DFT results

## Mn3Pt5 (Cmmm), neutral Mn vacancy
r2SCAN meta-GGA results
change in net spin moment caused by a single vacancy: 5.07 μ_B

## calcium platinum aluminum silicide (CaPt2AlSi) (P4/nmm), neutral aluminum vacancy
r2SCAN meta-GGA results
change in net spin moment caused by a single vacancy: 0.00 μ_B